Computed values

Cu4Zn2SiGeSe6Te2 (Pm), +3.6% shear strain between [010] and [100]
functional: r2SCAN meta-GGA
energy relative to the unstrained cell: 3.111 meV/atom
shear stress: 1.217 GPa

InWN3 (Pmc21), +1% biaxial strain in the (001) plane
functional: PET-OMAD-S (machine-learned potential)
energy relative to the unstrained cell: 1.990 meV/atom
mean in-plane stress, positive in tension: 2.510 GPa